monoclinic ZrO2 [P21/c], Tc on Zr's site, charge -1, spin 1, about C1 symmetry, nucleus: Zr with 7 O at 2.05 to 2.27 Å, 3.18 Å from the atom with the most spin by DD-PBE0 on HSE06 geometries (remark: hardly checked against measurements for such a metal; the isotropic part is numerically unsure by about 3 MHz; the isotropic part lacks core polarization) -> isotropic ⁹¹Zr hyperfine coupling a -6.67 MHz